Calculated properties

Formula & Symmetry & System & experiment & Theory & Remark & Result \\
\hline
GaHgAsPo & P3m1, #156 & (10-10) surface & - & DFT-r2SCAN & - & γ$_{surf}$ 0.1 J/m2 \\
Ag4RuO5 & P-1 & - & - & DFT-r2SCAN & - & maximum local moment m$_{max}$ 1.33 Bohr magnetons; saturation magnetisation μ_0M_s 0.00 T; E(lowest non-FM order) − E(FM) -26 meV per magnetic atom \\
Th2FeC2 & I4/mmm & - & - & DFT-r2SCAN & - & maximum local moment m$_{max}$ 2.31 Bohr magnetons; saturation magnetisation μ_0M_s 0.00 T; absolute value of the spin polarization at E$_{F}$ 0.00 %; E(lowest non-FM order) − E(FM) -22 meV per magnetic atom \\
SrBr2 & P42/mnm & - & - & diffusion Monte Carlo on cohesion (with LDA's fixed nodes, against r2SCAN) & - & cohesive energy correction ΔE$_{coh}$ from diffusion quantum Monte Carlo 0.04 eV per atom \\
AgNa$_{2}$SiO$_{4}$ & P4/nmm, #129 & - & - & DFT-r2SCAN & - & magnetic moment 0.0 μ_B/atom \\
Ni2Mo3Cl14 & P1 & - & - & r2SCAN+U+rVV10 & - & magnetic moment 0.1 μ_B/atom \\
GaZrAg$_{2}$ & Pmm2, #25 & - & - & DFT-r2SCAN & - & formation energy per atom -0.2 eV per atom \\
SnBiYO$_{6}$ & P-1, #2 & - & - & r2SCAN+rVV10 & - & volume per atom 13 Å³/atom \\
MgSiO$_{3}$ & Fmmm, #69 & - & MgSiO3 (enstatite, Pbca): density = 3190 kg/m³ & DFT-r2SCAN & - & crystal density 2.10 g/cm^3; formation energy with respect to competing phases 191 meV atom⁻¹; atomization energy per atom 5.86 eV per atom \\
Nb$_{2}$Zn$_{2}$Te$_{5}$ & P1, #1 & - & - & r2SCAN+rVV10 & - & crystal density 6.60 g/cm^3; formation energy with respect to competing phases 76 meV atom⁻¹; atomization energy per atom 3.74 eV per atom; total density of states (TDOS) at E$_{F}$ 0.36 per eV per atom \\
Nb$_{3}$CrSe$_{8}$ & R3m, #160 & - & - & r2SCAN+rVV10 & - & maximum local moment m$_{max}$ 2.60 Bohr magnetons; saturation magnetisation μ_0M_s 0.00 T; absolute value of the spin polarization at E$_{F}$ 0.00 %; E(lowest non-FM order) − E(FM) -22 meV per magnetic atom \\
TiGa$_{2}$O$_{2}$ & P2/m, #10 & - & - & DFT-r2SCAN & the magnetic order is undecided & maximum local moment m$_{max}$ 0.32 Bohr magnetons; saturation magnetisation μ_0M_s 0.01 T; absolute value of the spin polarization at E$_{F}$ 15 %; E(lowest non-FM order) − E(FM) -3 meV per magnetic atom \\
Pb$_{3}$S & Pbcm, #57 & - & - & r2SCAN+rVV10 & - & crystal density 9.52 g/cm^3; formation energy with respect to competing phases 25 meV atom⁻¹; atomization energy per atom 3.41 eV per atom; total density of states (TDOS) at E$_{F}$ 0.28 per eV per atom \\
CrTe & P63/mmc & (10-14) surface & - & DFT-r2SCAN & - & vacuum work function 4.3 eV \\
Fe$_{2}$CuGeC$_{2}$O$_{4}$F$_{12}$ & Pmna, #53 & - & - & r2SCAN+rVV10 & the magnetic order is undecided & magnetic moment 0.0 μ_B/atom \\
Ti2Fe3Al & Cmcm & - & - & DFT-r2SCAN & - & shear modulus G 89 GPa; elastic modulus (E) 218 GPa \\
AlCrV & P-3m1, #164 & - & - & DFT-r2SCAN & - & bulk modulus B 113 GPa \\
TiInO$_{3}$ & P6$_{3}$/mmc, #194 & - & - & r2SCAN+U & - & volume per atom 12 Å³/atom \\
Bi$_{2}$SiTe$_{5}$ & P-1, #2 & - & - & r2SCAN+rVV10 & - & calculated electronic band gap 0.0 eV \\
Ga$_{2}$PtSiS$_{6}$ & P2$_{1}$/c, #14 & - & - & r2SCAN+rVV10 & - & formation energy per atom -0.7 eV per atom \\
AgK$_{5}$S$_{2}$ & I4/mcm, #140 & - & - & DFT-HSE06 & - & calculated minimum direct energy gap 1.95 eV; bandgap calculated with spin–orbit coupling (SOC) 1.76 eV \\
Zn3Sb2As4 & P21/c & - & - & DFT-r2SCAN & - & volume per atom 26 Å³/atom \\
ordered Ta$_{0.5}$Nb$_{0.5}$Os$_{4}$ & C2, #5 & - & - & DFT-r2SCAN & - & formation energy per atom -0.1 eV per atom \\
MoFe$_{3}$O$_{6}$ & R3, #146 & - & - & r2SCAN+U & - & crystal density 5.60 g/cm^3; formation energy with respect to competing phases 33 meV atom⁻¹ \\
Hf$_{2}$Si & Fddd, #70 & (0 1 1) surface & - & DFT-r2SCAN & - & vacuum work function 3.4 eV \\
OsAlO$_{4}$ & P-1, #2 & - & - & DFT-r2SCAN & - & formation energy per atom -2.0 eV per atom \\
CrP & Pnma & - & - & r2SCAN+rVV10 & - & maximum local moment m$_{max}$ 2.27 Bohr magnetons; saturation magnetisation μ_0M_s 0.00 T; absolute value of the spin polarization at E$_{F}$ 0.00 %; E(lowest non-FM order) − E(FM) -74.3 meV per magnetic atom \\
V$_{2}$Hf$_{3}$O$_{8}$ & P2/c, #13 & - & - & DFT-r2SCAN & - & maximum local moment m$_{max}$ 2.01 Bohr magnetons; saturation magnetisation μ_0M_s 0.00 T; E(lowest non-FM order) − E(FM) -387 meV per magnetic atom \\
BiCu3O4 & P-1 & - & - & r2SCAN+rVV10 & - & volume per atom 13 Å³/atom \\
LaYCo2C2 & P42/mcm & - & - & PBEsol+DMFT at 600 K with a fixed double counting & - & smaller of the magnetic-ion shares of the valence and conduction band edge states in DMFT, taken as 0 when no gap exists or a wide band sets it 0.00 % \\
Mo$_{4}$O$_{5}$ & I4$_{1}$/amd, #141 & - & - & DFT-r2SCAN & - & crystal density 7.27 g/cm^3; formation energy with respect to competing phases 48 meV atom⁻¹; atomization energy per atom 5.79 eV per atom; total density of states (TDOS) at E$_{F}$ 0.11 per eV per atom \\
Sn$_{2}$GeO$_{4}$ & P2/c, #13 & - & - & r2SCAN+rVV10 & - & volume per atom 15 Å³/atom \\